Computed values

Compound & System & Method & Remark & E$_{TS}$(covered) − E$_{TS}$(clean), both relative to the gas phase [eV] \\
\hline
reaction ScCp2Cl* → ScCpCl* + (Cp)* on Al/Sc-terminated Al3Sc(111) precovered with 5.4 C2H5 per nm² & 2.03 nm² cell & rev-vdW-DF2 & this method missed its lab check on clean surfaces' barriers; the layer rearranges into a higher form than its reference, and a lower one may exist; it binds differently on the clean surface; DFT didn't follow the whole path; the clean surface's value is doubtful & 3.29 \\
the reaction SiH2I2* → SiH2I* + I* on Si-terminated C54-TiSi2(111) precovered with 8.8 Si per nm² & 1.36 nm² cell & RPBE//rev-vdW-DF2 & the clean surface was searched harder than the layer; the clean surface's value is doubtful & 0.25 \\
NH$_3$* → NH$_2$* + H* on Ru(10-15) with 2.4 nm⁻² of preadsorbed N,N'-dimethylacetamidinate & 1.69 nm² cell, Me-amd: N,N'-dimethylacetamidinate & RPBE//rev-vdW-DF2 & the clean surface's cell may differ in width & 1.05 \\
reaction Rh(acac)(cod)* → Rh(acac)* + cod* on Rh(111) precovered with 5.1 O per nm² & 1.57 nm² cell, acac: acetylacetonate, cod: 1,5-cyclooctadiene & r2SCAN+rVV10//rev-vdW-DF2 & the same calculation in rev-vdW-DF2 missed its lab check on clean surfaces' barriers; the barrier may be far too high, as the path may not begin at the reactant's lowest pose; the clean surface's value is doubtful; only an estimate, as no saddle converged; the slab's lower magnetic state isn't used; it binds differently on the clean surface & 1.28 \\
elementary step Al(N(CH$_3$)$_2$)3(ads) → Al(N(CH$_3$)$_2$)2(ads) + N(CH$_3$)$_2$(ads) on Cl-precovered RuAl(100) (Al termination, 5.0 Cl nm⁻²) & 1.61 nm² cell & r2SCAN+rVV10//rev-vdW-DF2 & the same calculation in rev-vdW-DF2 missed its lab check on clean surfaces' barriers; the layer rearranges into a higher form than its reference, and a lower one may exist; it binds differently on the clean surface & 0.04 \\
the reaction H2* + Cl* → HCl* + H* on Co/Si-terminated CoSi(100) precovered with 8.5 Cl per nm² & 1.17 nm² cell & RPBE//rev-vdW-DF2 & the barrier may be too high, as the path starts above the reactants' lowest state; the surface itself rearranges; it binds differently on the clean surface; the clean surface's value is doubtful & 2.11 \\
Co(CO)$_3$(NO)_ad → Co(CO)$_2$(NO)_ad + CO_ad on H-precovered CoSi$_2$(111) (Si-term., 8.1 H_ad/nm²) & 1.12 nm² cell & rev-vdW-DF2 & this method missed its lab check on clean surfaces' barriers; counts from the reactant's rearranged layer; the top may be too high, as its layer is in a higher form than the reactant's; the clean surface's value is doubtful & 0.01 \\
the reaction Rh(CH2CHCH2)(CO)2* → Rh(CO)2* + CH2CHCH2* on Al/Rh-terminated RhAl(110) precovered with 15.8 Al per nm² & 1.01 nm² cell & optB88-vdW//rev-vdW-DF2 & the same calculation in rev-vdW-DF2 missed its lab check on clean surfaces' barriers; the surface itself rearranges; DFT didn't follow the whole path; the saddle is mainly another motion than the bond's breaking; it binds differently on the clean surface & 0.42 \\
reaction SiH3N(CH3)2* → N(CH3)2* + SiH3* on Ru/Si-terminated CsCl-type RuSi(110) precovered with 12.3 O per nm² & 0.97 nm² cell & rev-vdW-DF2 & this method missed its lab check on clean surfaces' barriers; the surface itself rearranges; counts from the reactant's rearranged layer; the top may be too high, as its layer is in a higher form than the reactant's; the search may have missed a lower arrangement of the layer; may include a further rebuilding of the surface; it binds differently on the clean surface & 2.54 \\
reaction Si3H8* → SiH3SiH2* + SiH3* on Si-terminated IrSi(011) (axes b < a < c) precovered with 8.9 Cl per nm² & 1.57 nm² cell & optB88-vdW//rev-vdW-DF2 & the same calculation in rev-vdW-DF2 missed its lab check on clean surfaces' barriers; only an estimate, as no saddle converged; it binds differently on the clean surface; the clean surface's value is doubtful & 2.53 \\
reaction Cu(dmap)2* → Cu(dmap)* + dmap* on Al-terminated θ-CuAl2(001) precovered with 5.5 C2H5 per nm² & 1.83 nm² cell, dmap: 1-dimethylamino-2-propoxide & optB88-vdW//rev-vdW-DF2 & the same calculation in rev-vdW-DF2 missed its lab check on clean surfaces' barriers; the surface itself rearranges; the layer rearranges into a higher form than its reference, and a lower one may exist; the clean surface was searched harder than the layer; the clean surface's value is doubtful & 4.11 \\
surface step SiH$_4$* + Cl* → SiH$_3$* + HCl* on the Ni/Si-terminated NiSi(111) surface at a preadsorbed Cl coverage of 6.9 nm⁻² & 1.16 nm² cell & RPBE//rev-vdW-DF2 & the surface itself rearranges; DFT didn't follow the whole path; it binds differently on the clean surface & 1.62 \\
the reaction Ir(C2H4)2(acac)* → Ir(C2H4)2* + acac* on Ir(211) precovered with 7.7 NH per nm² & 1.82 nm² cell, acac: acetylacetonate & r2SCAN+rVV10//rev-vdW-DF2 & the same calculation in rev-vdW-DF2 missed its lab check on clean surfaces' barriers; the barrier may be far too high, as the path may not begin at the reactant's lowest pose; DFT didn't follow the whole path; it binds differently on the clean surface & 2.68 \\
reaction TiI4* → TiI3* + I* on Al-terminated γ-TiAl(110) precovered with 8.8 CH3 per nm² & 1.37 nm² cell & RPBE//rev-vdW-DF2 & the layer has a lower arrangement that the search missed; the surface itself rearranges; may include the slab's own magnetism; counts from the reactant's rearranged layer; the search may have missed a lower arrangement of the layer; may include a further rebuilding of the surface; the layer is metastable; it binds differently on the clean surface; DFT didn't follow the whole path; the clean surface's value is doubtful & 0.98 \\
TaBr$_5$* + H* → TaBr$_4$* + HBr* on Al-terminated Al$_3$Ta(110) with a H precoverage of 17.2 per nm² & 1.4 nm² cell & optB88-vdW//rev-vdW-DF2 & the same calculation in rev-vdW-DF2 missed its lab check on clean surfaces' barriers; the barrier may be too high, as the path starts above the reactants' lowest state; the layer rearranges into a higher form than its reference, and a lower one may exist; close to its periodic image, so may depend on the cell's size; the search may have missed a lower arrangement of the layer; may include a further rebuilding of the surface; the path's real top is probably higher; only an estimate, as no saddle converged; the clean surface's value is doubtful & 3.77 \\
reaction Al(CH3CH(CH2)CH3)3* → Al(CH3CH(CH2)CH3)2* + CH3CH(CH2)CH3* on Al/Ni-terminated NiAl(110) precovered with 1.2 iPr-amd per nm² & 1.64 nm² cell, iPr-amd: N,N'-diisopropylacetamidinate & r2SCAN+rVV10//rev-vdW-DF2 & the same calculation in rev-vdW-DF2 missed its lab check on clean surfaces' barriers; getting through the layer probably has a higher barrier; it binds differently on the clean surface & 0.93 \\
the reaction HCOOH* → HCO* + OH* on Mo(321) precovered with 3.0 (CH3)3CN per nm² & 1.67 nm² cell & optB88-vdW//rev-vdW-DF2 & the same calculation in rev-vdW-DF2 missed its lab check on clean surfaces' barriers; the layer has a lower arrangement that the search missed; counts from the reactant's rearranged layer; the top may be too high, as its layer is in a higher form than the reactant's; the search may have missed a lower arrangement of the layer; the clean surface's cell may differ in width & 0.44 \\
dissociation of adsorbed Al(CH$_3$)$_3$ into adsorbed Al(CH$_3$)$_2$ and CH$_3$ on the Al/Co-terminated CoAl(110) surface bearing 6.6 Cl atoms per nm² & 0.91 nm² cell & optB88-vdW//rev-vdW-DF2 & the same calculation in rev-vdW-DF2 missed its lab check on clean surfaces' barriers; the saddle has no imaginary mode on a rigid slab; the layer rearranges into a higher form than its reference, and a lower one may exist; it binds differently on the clean surface; DFT didn't follow the whole path; the clean surface's value is doubtful & 0.94 \\
the reaction MoO2Br2* → MoOBr2* + O* on Si-terminated tetragonal MoSi2(112) precovered with 8.1 Cl per nm² & 1.24 nm² cell & r2SCAN+rVV10//rev-vdW-DF2 & the same calculation in rev-vdW-DF2 missed its lab check on clean surfaces' barriers; the layer has a lower arrangement that the search missed; the surface itself rearranges; the layer rearranges into a higher form than its reference, and a lower one may exist; may include a further rebuilding of the surface; it binds differently on the clean surface; the top lies below the separated reactants or products & 2.08 \\
H$_2$* → 2 H* on aluminum-terminated Al$_3$Ti(110) precovered with 17.1 aluminum atoms per square nanometre & 1.4 nm² cell & RPBE//rev-vdW-DF2 & DFT didn't follow the whole path; the clean surface's value is doubtful; it binds differently on the clean surface & 0.60 \\
the reaction SiH3N(CH3)2* → N(CH3)2* + SiH3* on Si-terminated TaSi2(10-12) precovered with 11.8 Si per nm² & 1.53 nm² cell & RPBE//rev-vdW-DF2 & it binds differently on the clean surface & 0.56 \\
the reaction SiH4* → SiH3* + H* on Si-terminated Mo3Si(110) precovered with 8.9 Cl per nm² & 1.35 nm² cell & RPBE//rev-vdW-DF2 & the layer rearranges into a higher form than its reference, and a lower one may exist; it binds differently on the clean surface & 2.75 \\
SiH$_3$Cl* dissociation into SiH$_2$Cl* and H* on the Si-terminated (112) surface of tetragonal WSi$_2$ with 12.9 preadsorbed O atoms per nm² & 1.24 nm² cell & RPBE//rev-vdW-DF2 & the surface itself rearranges; may include a further rebuilding of the surface; it binds differently on the clean surface; the clean surface's value is doubtful & 1.21 \\